First-principles data

At the rev-vdW-DF2 level, orthorhombic lanthanum scandate in #62 shows a structural energy difference relative to the P2/m form of -209.3 meV per atom.